DFT results

crystal, space group, case, theory, minimum optical phonon frequency ω_min at the Γ point (imaginary modes negative) [cm-1]
C24H16, P21, at 4 GPa, rVV10, 38.19